Computed values

According to r²SCAN, BaSrSe2O8 [P-3m1] has a volume of 18.7 Å³/atom.